{"formula": "clean a-InGaZnO₄ slab", "case": "surface In atom (bonded to 6 O; 3.7 Å below the adsorbate-free surface's top heavy atom) beside reacted InEt3 (split into C4H10In (on O) and C2H5 (on In)), 0.86 nm⁻² coverage", "xc": "PBEsol ΔSCF on r²SCAN+rVV10 geometries", "remark": "its lab check passed, but had no case like this; one small patch, and a learned potential made the glass; its calibration, in a metal, may not carry over; other products may be lower", "In 3d5/2 BE (vs. E_vac of the adsorbate-free surface, one-point calibration to experiment) [eV]": 450.22}